Computed values

At the r2SCAN on HSE06 geometries level, Hf-site Sc complexed with Hf-site Sn in monoclinic HfO2 (space group P21/c, #14) (charge 0, spin 1/2, about C1 symmetry, nucleus: O with 2 Hf at 2.14 to 2.23 Å and 1 Sc at 2.19 Å, with the most spin) (remark: in a test radical the isotropic part was over 25% off the all-electron value) shows an isotropic ¹⁷O hyperfine coupling a of -80.4 MHz and an axial ¹⁷O hyperfine coupling b (A∥ = a + 2b) of -103 MHz.

At the PBEsol on HSE06 geometries level, O-site N complexed with Al-site Si in theta-Al2O3 (charge +1, spin 1/2, on the Al site with 4 O at a mean 1.77 Å and the O site with 3 Al at a mean 1.79 Å, about C1 symmetry, nucleus: O with 3 Al at 1.76 to 1.86 Å, 2.89 Å from the atom with the most spin) shows an isotropic ¹⁷O hyperfine coupling a of -1.12 MHz, an axial ¹⁷O hyperfine coupling b (A∥ = a + 2b) of -5.14 MHz, a quadrupole coupling eQVzz/h of ¹⁷O of 3.33 MHz and a net spin on the atom (in its Voronoi cell) of 0.030 electrons.

At the HSE06 hybrid DFT level, Zr-site Ru in monoclinic O2Zr (charge +2, spin 1, about C1 symmetry, nucleus: O with 1 Ru at 1.99 Å and 2 Zr at 2.12 to 2.13 Å, 1.99 Å from the atom with the most spin) (remark: the ground state is unsure) shows an isotropic ¹⁷O hyperfine coupling a of -4.43 MHz, an axial ¹⁷O hyperfine coupling b (A∥ = a + 2b) of -4.18 MHz, a quadrupole coupling eQVzz/h of ¹⁷O of -6.60 MHz, a field-gradient asymmetry η of 0.23, a net spin on the atom (in its Voronoi cell) of 0.038 electrons and a net s spin on the atom (in its PAW sphere) of 0.001 electrons.